Simulation summary

With r2SCAN with half a core hole, we obtain for an O atom (neighbours Ga at 1.91 Å (which has 4 O), Ga at 1.98 Å (4 O), Zn at 2.03 Å (4 O), In at 2.29 Å (5 O); 3.05 Å from the defect) at an O vacancy (charge +2; the missing O was bonded to 2 In and 2 Zn; nearest metals Zn at 2.2 Å, Zn at 2.2 Å, Ga at 2.7 Å, In at 2.8 Å and In at 2.9 Å) in amorphous In-Ga-Zn oxide (In:Ga:Zn = 1:1:4) (1 eV broadening, energy scale calibrated to ZnO's measured peak) (remark: not checked against measurements; a learned potential made the glass) an oxygen K-edge photoabsorption cross section at peak 1 of 3 of 1.16 Mb, an O K-edge XANES peak height (absolute cross section, 2nd of 3 peaks) of 0.90 Mb and an oxygen K-edge X-ray absorption cross section at peak 3 of 3 of 0.97 Mb.

Calculations on the reaction Al(CH3)(Cp)* → Al(CH3)* + (Cp)* on Al-terminated NiAl(100) with r2SCAN+rVV10//rev-vdW-DF2 (remark: the same calculation in rev-vdW-DF2 missed its lab check; an adsorbate's ring lies on the surface, and has nearly left its metal; no saddle, as the path falls straight to the products; the top lies below the separated reactants or products) yield a peak energy of the proposed reaction pathway with respect to the adsorbed reactant of -0.10 eV.

Calculations on O2(ads) on Rh(111) (1.9 CH3C5H4/nm² preadsorbed) (1.57 nm² cell) with RPBE//rev-vdW-DF2 (remark: the same calculation in rev-vdW-DF2 missed its lab check on clean surfaces) yield an adsorption energy (negative values indicate binding) of -1.03 eV.

Calculations on Cl at an interstitial site (Cl_i) in disilicon dinitride oxide (Si2N2O) (Cmc21) (in the lowest form on its migration path) with DFT (PBEsol) (remark: not checked against measurements) yield a lowest principal elastic dipole moment at charge +1 and E_F = E_v (positive sign: defect expands the lattice) of 2.3 eV, a middle principal elastic dipole moment at charge +1, Fermi level at VBM (sign convention: positive expands the crystal) of 4.5 eV and a largest principal value of the elastic dipole tensor in charge state +1 with the Fermi level at the VBM (positive for lattice expansion) of 5.4 eV.

Calculations on a Zn atom (bonded to 5 O at 1.87 to 2.41 Å) in amorphous In-Ga-Zn oxide (In:Ga:Zn = 1:3:6) (defect-free, quenched sample 8) with DFT (r2SCAN) (remark: such values missed their lab check; a learned potential made the glass) yield a ⁶⁷Zn quadrupole coupling C_Q (eQV_zz/h) of -30.6 MHz and a quadrupolar asymmetry parameter η_Q of 0.50.

With r2SCAN+rVV10 + harmonic transition-state theory on rescaled rev-vdW-DF2 geometries and vibrations, we obtain for outward hopping of Cl atoms at the Ti5Si3(0001) surface with Si/Ti termination (2.1 Cl atoms/nm², from its most stable site up to 2.15 Å deep to that on the surface) (remark: not checked against measurements; the slab may have a lower magnetic state; run without spin, though it may be magnetic) a lg(k/s⁻¹) at 200 °C of -7.8, a lg(k/s⁻¹) at 300 °C of -4.2 and a lg(k/s⁻¹) at 400 °C of -1.7.

With hybrid DFT (HSE06), we obtain for C on O's site next to Lu on Hf's site in monoclinic HfO2 (P21/c) (charge 0, spin 1/2, on the O site with 3 Hf at a mean 2.08 Å, about C1 symmetry, nucleus: C with 1 O at 1.47 Å and 2 Hf at 2.14 to 2.22 Å, part of the defect and with the most spin) a principal ¹³C hyperfine coupling constant of smallest magnitude of 14.1 MHz, an A(¹³C) principal value (second largest in magnitude) of 20.3 MHz, a largest-magnitude principal value of the ¹³C hyperfine tensor of 211 MHz and a part of the ¹³C hyperfine constant a_iso due to core-electron spin polarization of -73.2 MHz.

Calculations on a Sb atom occupying a B lattice site (Sb_B) in c-boron arsenide (net spin 0 μB at charge +2 and 1 μB at charge +1) with DFT (r2SCAN) (remark: such values missed their lab check) yield a PL FWHM (0 K, electron capture, initial charge +2) of 0.11 eV and an emission FWHM at 0 K for hole capture in charge state +1 of 0.12 eV.